PET-OMat-S (machine-learned potential) run on GeSc2Se2Te2 in Imm2 finished: volume per atom = 26.8 A^3/atom
PET-OMAD-S (machine-learned potential) run on TaNbVN3 in P3m1, +2% uniaxial strain along [1-100] finished: volume per atom = 10.1 A^3/atom
MACE-MPA-0 (machine-learned potential) run on CrMnSe2 in P-3m1, at 2.5 GPa (remark: not the ground state) finished: volume per atom = 18.6 A^3/atom
r²SCAN run on RuPtInSb in Cm, -1.2% biaxial strain parallel to (001) finished: volume per atom = 19.0 A^3/atom
PBE run on CdZnO2 in P3m1 finished: volume per atom = 14.5 A^3/atom
r²SCAN run on Li2Ta4O11 in R-3c finished: volume per atom = 12.1 A^3/atom
MACE-MPA-0 (machine-learned potential) run on GaB5P6 in Cm, +1.5% biaxial strain parallel to (001) finished: volume per atom = 13.1 A^3/atom
PBEsol run on SrPbGe2O6 in P4/mmm, ε_[001] = +2.25%, uniaxial finished: volume per atom = 11.3 A^3/atom